Simulation summary

crystal & symmetry & method & result \\
\hline
TiNb$_{6}$V & Cmmm, orthorhombic & r2SCAN & plasma frequency 5.61 eV; rms Fermi velocity 4.36 ×10⁵ m/s; resistivity times mean free path 7.46 ×10⁻¹⁶ Ω m²; lowest plasma frequency 5.21 eV; highest plasma frequency 6.26 eV; resistivity times mean free path along best axis 5.80 ×10⁻¹⁶ Ω m² \\
NbHBr$_{6}$ & P-1, triclinic & r2SCAN+rVV10 & distance to the next valence band 0.14 eV \\
CaPdSi$_{3}$ & I4mm, tetragonal & r2SCAN & permittivity at 633 nm (ε1) 1.3; permittivity at 633 nm (ε2) 12 \\
LaAgIn & P-6m2, hexagonal & r2SCAN & permittivity at 633 nm (ε1) -5.1; permittivity at 633 nm (ε2) 22 \\
Ti$_{5}$Ge$_{3}$C & P6$_{3}$/mcm, hexagonal & r2SCAN & absorption of a small sphere in water (400 to 700 nm) 12 μm²/μm³; absorption of a small sphere in water (700 to 1350 nm) 4.7 μm²/μm³ \\
CaCuScTe$_{3}$ & C2/m, monoclinic & r2SCAN+rVV10 & electrons per atom (filled shells, Te 5p) 4.9; band centre from the valence band top (filled shells, Te 5p) -2.88 eV \\
CaAcPH$_{2}$ & Cmcm, orthorhombic & r2SCAN & mean electron effective mass 0.36 electron masses \\
ZrPd$_{8}$Bi$_{2}$ & P-1, triclinic & r2SCAN & mean Bader basin volume (Zr) 13.1 Å³; mean Bader basin volume (Pd) 17.1 Å³; mean Bader basin volume (Bi) 19.5 Å³ \\